Calculated properties

PBE0 run on cadmium metavanadate (C2/m) finished: calculated minimum direct energy gap = 4.835 eV
HSE06@PBE run on 4H-carbon finished: calculated minimum direct energy gap = 6.628 eV [experiment: C (diamond): smallest direct gap = 7.3 eV (E0' transition)]
DFT-LDA run on GeSi₅C₆ (P31m), +1% biaxial strain in the (10-10) plane finished: calculated minimum direct energy gap = 2.205 eV
HSEsol run on Ba₂TiSnO₆ (P4/mmm) finished: calculated minimum direct energy gap = 4.444 eV
HSE06@PBE run on PbCdTe₂ (Cm) finished: calculated minimum direct energy gap = 1.471 eV
LAK run on ordered Sn₀.₅Si₀.₅O₂ (P2₁/c) finished: calculated minimum direct energy gap = 3.085 eV
r2SCAN meta-GGA run on PbCdSSe (Pmm2) finished: calculated minimum direct energy gap = 1.636 eV
HSE06@PBE run on rubidium tellurite (C2/m), +1% biaxial strain in the (010) plane finished: calculated minimum direct energy gap = 5.001 eV